Simulation summary

- Cs1 K1 Pd1 Te2 (Imm2): hybrid DFT (HSE06) computed Eg^dir 2.10 eV, computed band gap in the presence of spin-orbit coupling 1.02 eV, computed spin-orbit-corrected direct band-gap energy 1.95 eV